tetragonal AlN$_2$Sc (#123) (under 4 GPa pressure) was studied in MACE-MPA-0+D3(BJ) (machine-learned potential), where its volume equals 9.8 Å³/atom.

Within PET-MAD-S 1.6 (machine-learned potential), MgPbHgSnTe4 (P2/m) is found to have a lowest optical phonon at the zone centre (negative if imaginary) of 25.07 cm⁻¹.